{"formula": "pyrite-type O2Sn", "sg": "Pa-3, #205", "case": "Li interstitial defect (Li(i))", "xc": "r²SCAN with HSE06 band edges", "transition level above valence band (+1/0) [eV]": 2.56, "transition level below conduction band (+1/0) [eV]": 0.01}
{"formula": "Nb2O13Se4", "sg": "Pc, #7", "case": "N substituting for O (N(O)), Wyckoff site 2a, x = 0.18, y = 0.01, z = 0.05", "xc": "r²SCAN with HSE06 band edges", "transition level above valence band (+3/+2) [eV]": 0.77, "transition level below conduction band (+3/+2) [eV]": 2.95}
{"formula": "ordered W0.25Mo0.75S2", "sg": "P-6m2, #187", "case": "missing S atom (v(S)), Wyckoff site 2h, x = 1/3, y = 2/3, z = 0.44", "xc": "HSE06", "transition level above valence band (0/-1) [eV]": 0.91, "transition level below conduction band (0/-1) [eV]": 0.49}
{"formula": "sapphire (Al2O3)", "case": "Cl–O defect pair (Cl(O)–O(i))", "xc": "HSE06", "transition level above valence band (+2/+1) [eV]": 0.88, "transition level below conduction band (+2/+1) [eV]": 7.23, "transition level above valence band (+1/-1) [eV]": 3.83, "transition level below conduction band (+1/-1) [eV]": 4.27}
{"formula": "beta-Ga2O3", "sg": "C2/m, #12", "case": "Si–vacancy defect pair (Si(Ga)–v(O))", "xc": "r²SCAN", "remark": "Si_Ga–v_O(+3) has rearranged away from the named sites", "transition level above valence band (+3/+1) [eV]": 2.07}
{"formula": "La2O2Se", "sg": "P-3m1", "case": "V on La's site", "xc": "r²SCAN with HSE06 band edges", "transition level above valence band (+2/+1) [eV]": 1.12, "transition level below conduction band (+2/+1) [eV]": 2.26, "transition level above valence band (+1/0) [eV]": 1.63, "transition level below conduction band (+1/0) [eV]": 1.75, "transition level above valence band (0/-1) [eV]": 2.20, "transition level below conduction band (0/-1) [eV]": 1.18}
{"formula": "MgAl2TiO6", "sg": "R3", "case": "Si on Al's site, site 3a at 0 0 0.21", "xc": "r²SCAN with HSE06 band edges", "transition level above valence band (+1/0) [eV]": 4.39, "transition level below conduction band (+1/0) [eV]": 0.85}
{"formula": "galena (PbS)", "case": "Ta interstitial defect (Ta(i))", "xc": "r²SCAN+rVV10 with HSE06 band edges", "remark": "further charges may be stable", "transition level above valence band (+2/+1) [eV]": 0.80, "transition level below conduction band (+2/+1) [eV]": 0.00, "transition level above valence band (+1/0) [eV]": 0.80, "transition level below conduction band (+1/0) [eV]": 0.00}
{"formula": "Cu2Se4SiZn", "sg": "Pmn21, #31", "case": "Al substituting for Si (Al(Si))", "xc": "r²SCAN with HSE06 band edges", "transition level above valence band (0/-1) [eV]": 0.07, "transition level below conduction band (0/-1) [eV]": 1.60}
{"formula": "chalcopyrite CuGaS2", "sg": "I-42d", "case": "F on S's site", "xc": "HSE06", "transition level above valence band (+1/-1) [eV]": 1.41, "transition level below conduction band (+1/-1) [eV]": 0.74}
{"formula": "N3Sr2Ta", "sg": "C2/c, #15", "case": "Ti substituting for Ta (Ti(Ta))", "xc": "r²SCAN with HSE06 band edges", "transition level above valence band (+3/+2) [eV]": 0.36, "transition level below conduction band (+3/+2) [eV]": 3.15, "transition level above valence band (0/-1) [eV]": 0.75, "transition level below conduction band (0/-1) [eV]": 2.76}
{"formula": "RbSn2(PO4)3", "sg": "R-3", "case": "O vacancy, site 18f at 0.03 0.83 0.1", "xc": "HSE06", "remark": "further charges may be stable", "transition level above valence band (+2/0) [eV]": 3.02, "transition level below conduction band (+2/0) [eV]": 2.68, "transition level above valence band (0/-2) [eV]": 5.14, "transition level below conduction band (0/-2) [eV]": 0.56}